Computed values

[WC] Hf3TiP4, (11-20) surface slab, t ≈ 7 Å, outermost P atoms replaced with Sb: near-Fermi-level density of states (DOS, window half-width ≈ 0.2 eV) = 0.667 states/eV per atom
[DFT (PBEsol)] Nb5Sn in Cmmm, (100) surface, 6.9 Å film: near-Fermi-level density of states (DOS, window half-width ≈ 0.2 eV) = 1.094 states/eV per atom
[DFT (r2SCAN)] Mn2Fe2Co in Fmmm, (010) surface, 5.9 Å film: near-Fermi-level density of states (DOS, window half-width ≈ 0.2 eV) = 0.846 states/eV per atom, degree of spin polarisation around E_F = -55.97 %, largest local magnetic moment (spin contribution) = 4.034 μ_B
[DFT (PBEsol)] La2YSb2 in #127: near-Fermi-level density of states (DOS, window half-width ≈ 0.2 eV) = 1.107 states/eV per atom, shear modulus (VRH average) = 35.21 GPa, Young's modulus (Voigt–Reuss–Hill average) = 88.92 GPa, C11 = 98.82 GPa, C12 = 38.90 GPa, C13 = 46.56 GPa
[DFT (PBEsol)] Fe3Pt2, (001) surface slab, film thickness ~9 Å, {100}-oriented with respect to the parent cubic axes, Ru in place of the outermost Fe: near-Fermi-level density of states (DOS, window half-width ≈ 0.2 eV) = 1.429 states/eV per atom, degree of spin polarisation around E_F = -9.16 %, largest local magnetic moment (spin contribution) = 2.853 μ_B
[DFT (PBEsol)] GaB2As2Sb in Imm2, (100) surface, 5.3 Å film: near-Fermi-level density of states (DOS, window half-width ≈ 0.2 eV) = 0.195 states/eV per atom
[DFT (r2SCAN)] Ti2FePt (110) in #123, d_slab = 10.1 Å: near-Fermi-level density of states (DOS, window half-width ≈ 0.2 eV) = 0.861 states/eV per atom
[rMS-RPBEl] Ir4RhAl5 (110) in #123, d_slab = 6.3 Å (remark: doubtful): near-Fermi-level density of states (DOS, window half-width ≈ 0.2 eV) = 0.465 states/eV per atom